Calculated properties

| compound | symmetry | system | theory | remark | result |
|---|---|---|---|---|---|
| Ru3NbSc2 | Cmmm, orthorhombic | - | r²SCAN | - | nearest-neighbour bond length d(Nb–Ru) 2.66 angstrom; nearest-neighbour bond length d(Sc–Ru) 2.76 angstrom |
| RbH2SI | Pmma, orthorhombic | - | r²SCAN+rVV10 | - | formation energy per atom -0.76 eV atom⁻¹ |
| Cu2LaCa | P21/m, monoclinic | - | r²SCAN | - | reflectance at a wavelength of 450 nm 46 %; reflectance at a wavelength of 550 nm 59 %; reflectance at a wavelength of 633 nm 62 %; reflectance at a wavelength of 650 nm 63 % |
| Pt5MgSc6 | Immm, orthorhombic | - | r²SCAN | - | average Sc Bader charge 1.61 e; average Mg Bader charge 1.40 e; average Pt Bader charge -2.21 e |
| GaNiY2 | P21/m, monoclinic | - | r²SCAN | - | C44 38.9 GPa; C55 23.1 GPa; C66 50.1 GPa; C15 2.0 GPa; C25 2.9 GPa; C35 5.9 GPa |
| Ag2AsOF5 | Imm2, orthorhombic | - | r²SCAN | - | volume per atom 17.0 Å³/atom |
| Ga2ZnCu4Y | R-3m, rhombohedral | - | r²SCAN | - | Im ε_inter at ħω = 3 eV 9.3; Im ε_inter at ħω = 5 eV 6.0 |
| Y7Sr | Fm-3m, cubic | - | r²SCAN | - | mean atoms-in-molecules (AIM) basin volume for Y 36.8 Å3; mean atoms-in-molecules (AIM) basin volume for Sr 23.8 Å3 |
| CuAg2O2 | Immm, orthorhombic | - | r²SCAN+U | - | 4d-projected local density of states at the Fermi level per eV per silver atom 0.12; 3d-projected local density of states at the Fermi level per eV per copper atom 0.037; 2p-projected local density of states at the Fermi level per eV per oxygen atom 0.14 |
| InRuNi2C | P4/mmm, tetragonal | - | r²SCAN | - | reflectance at a wavelength of 450 nm 40 %; reflectance at a wavelength of 550 nm 45 %; reflectance at a wavelength of 633 nm 50 %; reflectance at a wavelength of 650 nm 50 % |
| Lu2Zr2O7 | C2/m | - | r²SCAN | elastically unstable | C44 3.1 GPa; C55 49.6 GPa; C66 43.2 GPa; C15 -16.1 GPa; C25 31.5 GPa; C35 3.6 GPa |
| Ca2PbSnCl8 | P2/m | 119Sn Mössbauer spectrum | r²SCAN+rVV10 | - | isomer shift (IS) at the Sn site relative to CaSnO3 or SnO2 4.42 mm/s; Mössbauer quadrupole splitting of tin 0.14 mm/s; Sn-site Vzz -1.47 ×10²¹ V/m²; Sn quadrupolar asymmetry parameter ηQ 0.94 |
| Tl2Dy2NpS6 | C2/m | - | r²SCAN+rVV10 shifted to the HSE06 gap | - | refractive index (589 nm, 8° from c) 2.54; refractive index n for 589 nm light polarised nearly normal to the b–c plane 2.59; b-axis refractive index at 589 nm 2.64 |
| KAsTeO6 | P312, trigonal | - | r²SCAN | - | K-site Vzz -2.73 ×10²¹ V/m²; K quadrupolar asymmetry parameter ηQ 0.00; K quadrupolar coupling magnitude 3.98 MHz; position of the highest-frequency peak in the potassium NQR spectrum 1.99 MHz; As-site Vzz 1.14 ×10²¹ V/m²; As quadrupolar asymmetry parameter ηQ 0.00 |
| Hf3AsP2 | P63/mmc, hexagonal | - | r²SCAN | - | hyperbolic window width 0.00 eV; average imaginary part of the interband relative permittivity (800–2500 nm) 42 |
| PaCs3Cl8 | I-42m, tetragonal | - | r²SCAN+rVV10 shifted to the HSE06 gap | - | RI (long-wavelength limit) 1.77; ε∞ 3.13; index of refraction n for 589 nm light 1.83; long-wavelength birefringence 0.035; birefringence value (Δn) at λ = 589 nm 0.055; Abbe number (νd) 13 |